First-principles data

r2SCAN + SOC run on BaZnTi₂O₆ in C2/c finished: hole-band spin splitting = 0.00 meV, spin-splitting parameter α of the valence band = 0.00 eV Å, spin-orbit-induced spin splitting in the conduction band = 0.00 meV, linear spin-splitting coefficient of the conduction band = 0.00 eV Å
r2SCAN + SOC run on CuAsP in P21/c finished: hole-band spin splitting = 0.00 meV, spin-splitting parameter α of the valence band = 0.00 eV Å, spin-orbit-induced spin splitting in the conduction band = 0.00 meV, linear spin-splitting coefficient of the conduction band = 0.00 eV Å
r2SCAN + SOC run on CsAu₃Se₂ in P-3m1 finished: hole-band spin splitting = 0.00 meV, spin-splitting parameter α of the valence band = 0.00 eV Å, spin-orbit-induced spin splitting in the conduction band = 0.00 meV, linear spin-splitting coefficient of the conduction band = 0.00 eV Å
r2SCAN + SOC run on CrTh3N6 in Cmc21 finished: hole-band spin splitting = 41 meV, spin-orbit-induced spin splitting in the conduction band = 12 meV
r2SCAN + SOC run on Fr₂TlZrOF₅ in I4mm finished: hole-band spin splitting = 1 meV, spin-orbit-induced spin splitting in the conduction band = 50 meV
r2SCAN + SOC run on BaYAuTeSe₂ in Cmcm finished: hole-band spin splitting = 0.00 meV, spin-splitting parameter α of the valence band = 0.00 eV Å, spin-orbit-induced spin splitting in the conduction band = 0.00 meV, linear spin-splitting coefficient of the conduction band = 0.00 eV Å
r2SCAN + SOC run on PbAc2I2 in R-3m finished: hole-band spin splitting = 0.00 meV, spin-splitting parameter α of the valence band = 0.00 eV Å, spin-orbit-induced spin splitting in the conduction band = 0.00 meV, linear spin-splitting coefficient of the conduction band = 0.00 eV Å
r2SCAN + SOC run on Ag₄O₂N₂S in Pna2₁ finished: hole-band spin splitting = 6 meV, spin-splitting parameter α of the valence band = 0.13 eV Å, spin-orbit-induced spin splitting in the conduction band = 0.00 meV
r2SCAN + SOC run on Li₃ScRh₂O₆ in C2/m finished: hole-band spin splitting = 0.00 meV, spin-splitting parameter α of the valence band = 0.00 eV Å, spin-orbit-induced spin splitting in the conduction band = 0.00 meV, linear spin-splitting coefficient of the conduction band = 0.00 eV Å
r2SCAN + SOC run on YHSe in P-6m2 finished: hole-band spin splitting = 0.00 meV, spin-orbit-induced spin splitting in the conduction band = 0.00 meV
r2SCAN + SOC run on C₁₂H₁₉N₅O₂ in P-1 finished: hole-band spin splitting = 0.00 meV, spin-splitting parameter α of the valence band = 0.00 eV Å, spin-orbit-induced spin splitting in the conduction band = 0.00 meV, linear spin-splitting coefficient of the conduction band = 0.00 eV Å
r2SCAN + SOC run on HBO2 in P21/c finished: hole-band spin splitting = 0.00 meV, spin-splitting parameter α of the valence band = 0.00 eV Å, spin-orbit-induced spin splitting in the conduction band = 0.00 meV, linear spin-splitting coefficient of the conduction band = 0.00 eV Å
r2SCAN + SOC run on Ba₅Zr₂N₆ in P-1 finished: hole-band spin splitting = 0.00 meV, spin-splitting parameter α of the valence band = 0.00 eV Å, spin-orbit-induced spin splitting in the conduction band = 0.00 meV, linear spin-splitting coefficient of the conduction band = 0.00 eV Å
r2SCAN + SOC run on Ba2Zn(BO3)2 in C2/m finished: hole-band spin splitting = 0.00 meV, spin-splitting parameter α of the valence band = 0.00 eV Å, spin-orbit-induced spin splitting in the conduction band = 0.00 meV, linear spin-splitting coefficient of the conduction band = 0.00 eV Å
r2SCAN + SOC run on Cs₃KSb₂O₅ in Cm finished: hole-band spin splitting = 0.00 meV, spin-orbit-induced spin splitting in the conduction band = 0.00 meV
r2SCAN + SOC run on Sn₆GeF₁₆ in C2/c finished: hole-band spin splitting = 0.00 meV, spin-splitting parameter α of the valence band = 0.00 eV Å, spin-orbit-induced spin splitting in the conduction band = 0.00 meV, linear spin-splitting coefficient of the conduction band = 0.00 eV Å